Calculated properties

With HSE, we obtain for the S-vacancy pair (S_N–V_N) in wurtzite gallium mononitride (net spin moment: 1 μB for charge +1, 0 μB for charge 0) a (+1/0) charge transition level above the VBM of 2.51 eV and a (+1/0) charge transition level below the CBM of 0.71 eV.
Calculations on a C atom (bonded to O and Co) of intact adsorbed CoCp(CO)2 on bare, unpassivated NiSi(010) (space group No. 62, Pnma setting, b shortest) (adsorbate coverage of 0.89 per nm²) with r2SCAN ΔSCF on r2SCAN+rVV10 geometries (remark: not checked against measurements; the thin slab distorts; the surface is metastable, as it has a lower form; partly dissociated, with a bond stretched by over 18%) yield a C 1s CLS (ref. C bonded to O and Co in gaseous Co(C5H5)(CO)2, work function of the adsorbate-free surface added) of -2.23 eV, an initial-state part of the C 1s shift (relative to C bonded to O and Co in gaseous CoCp(CO)2, after adding the adsorbate-free surface's work function) of 0.32 eV and a final-state (screening) part of the C 1s shift (relative to C bonded to O and Co in gaseous CoCp(CO)2, after adding the adsorbate-free surface's work function) of -2.55 eV.
Calculations on a Zr substitutional on Y (Zr_Y) in cubic yttrium(III) oxide (space group Ia-3) (Y site, CN = 6 (O), d_avg = 2.28 Å, M = 1 μB (q = 0), 0 μB (q = -1), metastable at q = -1) with r²SCAN (remark: such energies were too low in their lab check) yield a vertical optical transition energy for electron ionization at q = -1 of 0.97 eV.
With PBEsol ΔSCF on HSE06 geometries, we obtain for a Ge atom (bonded to 1 H at 1.51 Å, 1 O at 1.78 Å and 2 Ge at 2.41 to 2.42 Å; bonded to the added H; 1.0 Å into the Ge from the interface) at interstitial H (charge -1; 0.1 Å into the amorphous GeO2 from the interface) in a stack of GeO2-covered Ge(001) (remark: atoms' shifts narrowly missed their lab check; one small model of the interface; includes a wider rearrangement of the stack; atoms move off their sites) a binding-energy shift of the Ge 2p photoemission line from its mean position in the defect-free Ge interior of 0.03 eV, an initial-state component of the Ge 2p binding-energy shift, referenced to the average peak position inside the pristine germanium of -0.46 eV and a Ge 2p XPS shift, screening part (ref. average peak position inside defect-free germanium) of 0.49 eV.